Pm-3n Mo3Ga(111) on P-3m1 BaMg2As2(0001)
functional: r²SCAN+rVV10 with HSE06 band edges
remark: this method failed a lab check: a barrier's change between two metals on one substrate
electron barrier: 0.522 eV
hole barrier: 1.05 eV

monoclinic TiS<sub>3</sub>(001)/cubic InP(110)
functional: r²SCAN+rVV10
work of separation: 0.288 J/m²
shortest distance across: 3.33 Å
interface dipole: -0.0753 eV